DFT results

formula	symmetry	case	theory	result	experimental value
Tl4TeCl2	I-42d	-	HSE06	calculated band gap 1.49 eV	-
YAlO3	Pnma	-	r2SCAN	electrons per atom (filled shells, Y 4d) 1.2; band centre from the valence band top (filled shells, Y 4d) -2.55 eV; electrons per atom (filled shells, Al 3p) 0.7; band centre from the valence band top (filled shells, Al 3p) -3.68 eV; electrons per atom (filled shells, O 2p) 5.1; band centre from the valence band top (filled shells, O 2p) -2.05 eV	-
AgGaAl14	Amm2	-	r2SCAN	mean Bader charge (Ag) -1.01 e; mean Bader charge (Ga) -0.72 e; mean Bader charge (Al) 0.12 e	-
YZnInSe3	Cmcm	-	r2SCAN+rVV10	shear modulus 12.2 GPa; Young's modulus 32.5 GPa; Poisson ratio 0.33; density 5.36 g/cm³; hydrostatic bulk modulus 30.1 GPa; universal anisotropy index 18	-
barium lanthanum manganese oxide BaLaMnO4	I4mm	-	r2SCAN+U	site moments (Mn) 3.43 μB	-
scandium titanium aluminum carbide Sc2Ti4Al3C3	C2/c	-	r2SCAN	elastic constant (C44) 86.1 GPa; elastic constant (C55) 85.8 GPa; elastic constant (C66) 110 GPa; elastic constant (C15) 0.9 GPa; elastic constant (C25) 2.5 GPa; elastic constant (C35) -0.9 GPa	-
lanthanum silver copper sulfide La4AgCu6S10	P-1	-	r2SCAN	energy of formation -1.34 eV/atom	-
barium calcium zirconium oxide Ba4CaZr5O15	Cmmm	-	r2SCAN	field gradient Vzz (Ca) -0.67 ×10²¹ V/m²; field gradient's asymmetry (Ca) 0.58; quadrupole coupling size (Ca) 0.662 MHz; highest NQR line (Ca) 0.137 MHz	-
hafnium zirconium bismuth arsenide Hf3ZrBi2As2	P3m1	-	r2SCAN	bulk modulus 111 GPa	-
Rb2CeYS4	P2/m	-	r2SCAN+rVV10 shifted to the HSE06 gap	refractive index at 589 nm (perpendicular to the ab plane) 1.98; refractive index at 589 nm (along b) 2.08; refractive index at 589 nm (along a) 2.08	-
Sc3MgHf2 intermetallic	P4/mmm	-	r2SCAN	interband ε2 (0.5 eV) 70; interband ε2 (0.75 eV) 54; interband ε2 (1 eV) 43; interband ε2 (1.25 eV) 30; interband ε2 (1.5 eV) 21; interband ε2 (2 eV) 18	-
BiCa2Ba2SbO	I4mm	-	HSE06	calculated least direct gap 0.89 eV; calculated band gap with spin-orbit coupling 0.39 eV; calculated least direct gap with spin-orbit coupling 0.39 eV	-
rubidium mercury scandium chloride RbHgScCl6	P-31c	-	r2SCAN+rVV10	field gradient Vzz (Rb) -1.55 ×10²¹ V/m²; field gradient's asymmetry (Rb) 0.00; quadrupole coupling size (Rb) 5.02 MHz; highest NQR line (Rb) 2.51 MHz; field gradient Vzz (Sc) -0.42 ×10²¹ V/m²; field gradient's asymmetry (Sc) 0.00	-
V6InSi	Pm-3	-	r2SCAN	electrons per atom (filled shells, Si 3p) 3.2; band centre from the Fermi level (filled shells, Si 3p) -3.50 eV	-
MgCu4Zn2	I4/mmm	-	r2SCAN	bulk modulus 113 GPa	-
C8H3Cl2FN2	P2_1/c	-	r2SCAN+SOC	r2SCAN gap with the coupling 3.00 eV	-
NaCl-type CsH	-	-	r2SCAN+rVV10	energy of formation -0.29 eV/atom	formation enthalpy -13.5 kcal/mol (rock-salt)
C4H6CdN8S2	P2_1/c	-	r2SCAN+rVV10	elastic constant (C11) 50.5 GPa; elastic constant (C12) 13.6 GPa; elastic constant (C13) 15.4 GPa; elastic constant (C22) 33.7 GPa; elastic constant (C23) 20.8 GPa; elastic constant (C33) 39.1 GPa	-
Rb2ThS4H2	C2/m	-	r2SCAN+rVV10	calculated least direct gap with spin-orbit coupling 2.88 eV	-
CrPt12Cu3 intermetallic	P4/mmm	-	r2SCAN	volume 14.5 Å³/atom	-
Ta5Nb4Sn2 intermetallic	P-1	-	r2SCAN	states at Fermi level with spin-orbit coupling 0.82 per eV per atom	-
zirconium tin nitride Zr5Sn3N	P6_3/mcm	Sn-119 Mossbauer data	r2SCAN	isomer shift against CaSnO3 or SnO2 (Sn) 1.71 mm/s; quadrupole splitting (Sn) 1.44 mm/s; field gradient Vzz (Sn) -15.9 ×10²¹ V/m²; field gradient's asymmetry (Sn) 0.77	-
ZrNiSn	P63mc	-	r2SCAN	permittivity at 633 nm (ε1) 11; permittivity at 633 nm (ε2) 24	-
Ti2Ac2O5S2	I4/mmm	-	HSE06	calculated least direct gap 2.01 eV; calculated band gap with spin-orbit coupling 1.81 eV; calculated least direct gap with spin-orbit coupling 1.81 eV	-
SrYGa3 intermetallic	Cmcm	-	r2SCAN	resistivity times mean free path along worst axis 62.6 ×10⁻¹⁶ Ω m²	-
C12H12N8NiO	P-1	-	r2SCAN+rVV10	electrons per atom (filled shells, N 2p) 3.3; band centre from the valence band top (filled shells, N 2p) -4.57 eV; electrons per atom (filled shells, H 1s) 0.6; band centre from the valence band top (filled shells, H 1s) -6.70 eV	-
Rh3AuAl4	P4/mmm	-	r2SCAN	resistivity times mean free path along worst axis 16.6 ×10⁻¹⁶ Ω m²	-
rubidium praseodymium neodymium telluride Rb3PrNd2Te6	C2/m	-	r2SCAN+rVV10	hole mass (along b) 0.40 m_e; hole mass (along a) 0.40 m_e; hole mass (normal to the ab plane) 2.2 m_e	-
cesium potassium gallium hydride CsKGa2H8	R-3	-	r2SCAN	electron mass (in the ab plane) 0.64 m_e; electron mass (along c) 0.66 m_e	-
YMg3Au4 intermetallic	P4/mmm	-	r2SCAN	nearest neighbours (Mg–Au) 2.85 Å; nearest neighbours (Y–Au) 2.99 Å	-
rubidium sodium scandium bromide Rb2NaScBr6	Fm-3m	-	r2SCAN+rVV10	calculated band gap 3.54 eV	-
AgTe2F9	P-1	-	r2SCAN	electrons per atom (filled shells, Ag 4d) 10; band centre from the valence band top (filled shells, Ag 4d) -0.25 eV; electrons per atom (filled shells, Te 5s) 1.6; band centre from the valence band top (filled shells, Te 5s) -8.39 eV; electrons per atom (filled shells, Te 5p) 1.5; band centre from the valence band top (filled shells, Te 5p) -5.41 eV	-